We ran Stillinger-Weber (force field) on Cd3HgSSe3 (Amm2) and found that its volume per atom is 27.0 Å³/atom.
When CsTl3K4S4 (Pm) is calculated with hybrid DFT (HSE06), the photon energy at which the absorption coefficient reaches 10 μm⁻¹ is 3.017 eV, the reflectance (589 nm) is 18.73 %, the refractive index at 589 nm is 2.526, the extinction coefficient k at 589 nm is 0.000, the refractive index at 193 nm is 1.033 and the extinction coefficient k at 193 nm is 1.153.
We ran PET-OMAD-S (machine-learned potential) on Sc2ZrTi3Nb2C8 (C2/m) and found that its G_VRH is 156.8 GPa, its isotropic Young's modulus in the Voigt–Reuss–Hill (VRH) scheme is 387.2 GPa, its ω_max(Γ) of the simulation cell is 735.0 cm⁻¹, its mixing energy relative to ScZr2NbC4 and ScTi2NbC4 in the Imma structure is 25.32 meV per atom, its Poisson's ratio (Hill) is 0.234 and its longitudinal wave velocity of the polycrystalline aggregate is 8.908 km/s.
We ran DFT-LDA on Zr incorporated on the Ti sublattice (12-fold site) in Ti3B2 (P4/mbm) (on 1 of 18 sublattice sites) and found that its density of states within about 0.4 eV of the Fermi energy is 0.958 states/eV per atom.
We ran r2SCAN+rVV10 on cobalt monogermanide (Pnma) and found that its volume per atom is 12.7 Å³/atom.
When Mg8S6TeSe (I-42m) is calculated with DFT (r2SCAN), the conduction-band effective mass is 0.31 m_e.
We ran PET-OMat-S (machine-learned potential) on AgCu3In (P-1) and found that its wavenumber of the lowest-lying optical phonon at the Brillouin zone centre (negative if imaginary) is 56.03 cm⁻¹.
When a sheet of SnTiNb2S8 (Cm) (2 layers) is calculated with optPBE-vdW, the calculated energy gap is 0.00 eV.
When Mg4FeRh5 (P4/mmm) is calculated with DFT (r2SCAN), the volume per atom is 14.5 Å³/atom.
When a (110)-cut slab of MgSc2Ir (thickness: approx. 9 Å, indexing: ordered cell, substitution: Ru for outermost Ir) is calculated with mBEEF, the vacuum work function is 3.75 eV.
We ran optB88-vdW on Cr incorporated on the vanadium sublattice in Ba2VS4 (P2_1/m) (on 1 of 4 sublattice sites) and found that its density of states within about 0.4 eV of the Fermi energy is 0.357 states/eV per atom, its spin polarisation in the vicinity of the Fermi level is 95.09 %, its net spin magnetization integrated over the cell is 4.999 Bohr magnetons and its highest spin magnetic moment among all atomic sites is 2.003 Bohr magnetons.
When Nb3CrC4 (Pm-3m) is calculated with DFT (PBEsol), the density of states within about 0.4 eV of the Fermi energy is 0.434 states/eV per atom, the spin polarisation in the vicinity of the Fermi level is 13.17 % and the highest spin magnetic moment among all atomic sites is 1.952 Bohr magnetons.